Calculated properties

- KCu2BiCl6 (R-3): TM conduction-band effective mass 0.77 m_0
- tetragonal Cu₂MgGeSe₄ (No. 82): hybrid DFT (HSE06) conduction-band effective mass 0.15 m_0
- trigonal RbMgScCl₆ (No. 149): DFT (r2SCAN) (remark: doubtful) conduction-band effective mass 5.19 m_0
- monoclinic In₄BrCl₃ (No. 8): DFT (PBEsol) conduction-band effective mass 0.22 m_0
- monoclinic Ag₂PbCl₄ (No. 12): WC conduction-band effective mass 0.75 m_0
- rhombohedral Ag₃NbSe₃Te (No. 160): MGGAC conduction-band effective mass 1.31 m_0
- orthorhombic KTlInNbTe₄ (No. 23): DFT (r2SCAN) conduction-band effective mass 0.88 m_0
- trigonal Cd₃PbSTe₃ (No. 156): DFT (LDA) conduction-band effective mass 0.25 m_0
- rhombohedral Li₃TaSSe₃ (No. 160): DFT (r2SCAN) (remark: doubtful) conduction-band effective mass 1.71 m_0
- monoclinic Rb₃La₃S₃Te₂Se (No. 8): BEEF-vdW (remark: doubtful) conduction-band effective mass 0.96 m_0
- trigonal NaLiTa₂S₄ (No. 164): DFT (r2SCAN) conduction-band effective mass 0.53 m_0
- tetragonal CdZn₄SSe₄ (No. 119): r2SCAN+D3(BJ) conduction-band effective mass 0.13 m_0
- KLiMgTe2 (P3m1): WC conduction-band effective mass 0.20 m_0
- rhombohedral Bi₂S₂Se (No. 160): r2SCAN+rVV10 conduction-band effective mass 0.20 m_0
- tetragonal Na₃UO₄ (No. 139): DFT (r2SCAN) conduction-band effective mass 2.63 m_0
- monoclinic Cs₂PbZn₂Se₃S (No. 8): rev-vdW-DF2 (remark: doubtful) conduction-band effective mass 0.48 m_0
- rhombohedral FrInSe₂ (No. 166): HISS conduction-band effective mass 0.15 m_0
- Rb2SnCl4Br2 (I4/mmm): DFT (r2SCAN) conduction-band effective mass 0.47 m_0
- ZnCdAt4 (P2221), 2 + 2 superlattice: DFT (r2SCAN) conduction-band effective mass 0.23 m_0
- trigonal Li₂Nb₂Se₃O (No. 156): DFT (PBEsol) conduction-band effective mass 0.56 m_0
- triclinic BeZnIBr₃ (No. 1): r2SCAN+D3(BJ) conduction-band effective mass 0.47 m_0
- hexagonal CdPbSSe (No. 187): r2SCAN+rVV10 (remark: doubtful) conduction-band effective mass 0.14 m_0
- LaIrPoO6 (P312): DFT (r2SCAN) conduction-band effective mass 1.19 m_0
- Na2Li2Zn2Se3S (Cm): hybrid DFT (HSE06) conduction-band effective mass 0.19 m_0
- Cs3Bi3Te2SSe3 (Cm): HISS conduction-band effective mass 0.22 m_0
- Rb2MgHgF6 (Fm-3m): mBEEF conduction-band effective mass 0.68 m_0
- trigonal Hf₂SnSSe₅ (No. 156): OFR2 conduction-band effective mass 0.45 m_0
- trigonal Cs₃Nb₂BiO₉ (No. 164): vdW-DF3-opt1 (remark: doubtful: the gap is so narrow that the bands may be inverted) conduction-band effective mass 0.34 m_0
- MgZnCdSnSe4 (I-4): DFT (r2SCAN) conduction-band effective mass 0.52 m_0
- tetragonal Sr₄SbBiO (No. 107): hybrid DFT (HSE06) conduction-band effective mass 0.23 m_0
- SrGeN2 (I-42d): mBEEF conduction-band effective mass 0.32 m_0
- orthorhombic RbKPdBr₄ (No. 47): DFT (PBEsol) conduction-band effective mass 0.79 m_0